DFT results

- K4NbB3N6 (Im-3m): hybrid DFT (HSE06) calculated VBM–CBM gap 1.1 eV
- Ba2Mg3O5 (Pmmm): DFT (r2SCAN) magnetization M 0.0 μ_B/atom
- La2Co4Cu5Ag (Cmmm): DFT (r2SCAN) ρ 8.29 g/cc, signed distance to the hull of all other phases (positive above) 81 meV/atom, atomisation energy per atom 4.14 eV/atom, DOS at the Fermi level 0.60 per eV per atom
- Cs9MgAs8Cl7 (001) (P-42m): r2SCAN+rVV10 VBM depth below vacuum 3.7 eV
- Ca5MgFe4(CO2)2(CO3)12 (P-1): r2SCAN+U formation energy per atom -2.0 eV/atom
- KTi2F7 (P2/m): r2SCAN+U incompressibility 85 GPa
- YBiS3 (C2/m): DFT (r2SCAN) volume 27 Å^3/atom
- BaZrNbSe5 (P-1): DFT (r2SCAN) formation energy per atom -1.5 eV/atom
- GeSi3 (P-6m2): DFT (r2SCAN) ρ 3.14 g/cc, signed distance to the hull of all other phases (positive above) 21 meV/atom, atomisation energy per atom 4.45 eV/atom
- V3Fe3Sn4 (P-3m1): DFT (r2SCAN) (remark: the magnetic order is undecided) magnetization M 1.0 μ_B/atom
- Sc2S3 (P2_1/m): r2SCAN+rVV10 magnetization M 0.0 μ_B/atom
- CoGaNbS4 (P-3m1): r2SCAN+rVV10 formation energy per atom -0.8 eV/atom